- ordered HfSi0.5Ge0.5O4 (I-4m2): SevenNet-l3i5+D3(BJ) (machine-learned potential) Voigt–Reuss–Hill shear modulus 93.98 GPa, polycrystalline Young's modulus (Hill) 246.9 GPa, elastic modulus C11 398.8 GPa, elastic modulus C12 80.29 GPa, elastic modulus C13 147.0 GPa, elastic modulus C33 458.3 GPa
- LiFeHfTiO6 (R3): PBEsol+SOC net spin moment 0.50 μB per atom
- Ba4Ni (Pm-3m): MACE-MPA-0 (machine-learned potential) longitudinal sound velocity vl (polycrystalline) 2.441 km s⁻¹, polycrystalline transverse sound velocity 1.349 km s⁻¹, elastic Debye temperature θD 120.3 K
- LiLu2NbO6 (P21/c): MACE-MPA-0 (machine-learned potential) atomic volume 12.1 Å^3/atom
- Sc6PtSe2 (P-62m): DFT (PBEsol) elastic modulus C33 125.6 GPa, elastic modulus C44 61.81 GPa, Hill-averaged Poisson ratio 0.309, longitudinal sound velocity vl (polycrystalline) 4.857 km s⁻¹, polycrystalline transverse sound velocity 2.555 km s⁻¹, elastic Debye temperature θD 315.9 K
- MnCu3Te4 (P-43m): PET-OMat-S (machine-learned potential) ΔEf -0.12 eV/atom
- Mn4CoPtNi4 (P4/m), (001) in-plane biaxial strain of +2%: DFT (PBEsol) (remark: not the ground state) lattice parameter along the a axis 5.845 angstrom, c 3.464 angstrom, ρ_calc 9.941 g cm⁻³, avg. NN distance rNN 2.462 angstrom, smallest first-neighbour distance of cobalt 2.475 angstrom, longest Co bond length in the first coordination shell 2.508 angstrom
- ZnAl4As4S (R3m), (0001) in-plane biaxial strain of -3.6%: HSE06 hybrid DFT calculated lowest direct band-gap energy E_dir 2.193 eV, hole effective mass mh* harmonically averaged over directions 0.334 m_0, energy relative to the unstrained structure 31.71 meV/atom, mean in-plane stress σ∥ (positive = tensile) -6.596 GPa
- Ta7Ni (I4/mmm), at 4.5 GPa: r2SCAN meta-GGA electronic density of states near the Fermi level (within about 0.2 eV) 0.683 states/eV per atom
- ilmenite lithium metaniobate, applied [1-100]–[0001] shear of +3.6%: r2SCAN meta-GGA energy relative to the unstrained structure 0.979 meV/atom, shear stress 0.811 GPa
- C2H7ClN4O4Te (P-1): rVV10 frequency of the lowest Γ-point optical mode (negative values denote imaginary frequencies) 32.30 cm⁻¹
- LiSc4Co2 (R-3m): DFT (PBEsol) elastic modulus C33 96.89 GPa, elastic modulus C44 37.26 GPa, Hill-averaged Poisson ratio 0.398, longitudinal sound velocity vl (polycrystalline) 5.036 km s⁻¹, polycrystalline transverse sound velocity 2.070 km s⁻¹, elastic Debye temperature θD 270.1 K